First-principles data

Compound, System, Method, Result
two-atom system of uncharged Rh and Os in free space, "lowest electronic state located, positive if the negative end points away from Os", scalar-relativistic r2SCAN, μ at 0.9 Å separation 0.07 D; μ at 1 Å separation -0.21 D; μ at 1.1 Å separation -0.54 D; μ at 1.2 Å separation -0.65 D; μ at 1.3 Å separation -0.58 D; μ at 1.4 Å separation -0.37 D
gaseous BiCl3, -, PBE0-D3(BJ), "dipole moment 3.77 D; HOMO eigenvalue -8.81 eV; calculated E_gap (HOMO-LUMO) 6.51 eV; ZPE 8.0 kJ mol⁻¹; standard absolute molar entropy, 298 K 348 J/(mol K); harmonic frequency of the strongest IR band 329 cm⁻¹"
gaseous SeF2, name: selenium difluoride, ωB97M-V without VV10//ωB97X-D3(BJ), dipole moment 2.06 D
gaseous Si(OCH3)2(CH2CH2CH3)(OSiF(OSiH3)2), -, ωB97X-D3(BJ), dipole moment 3.79 D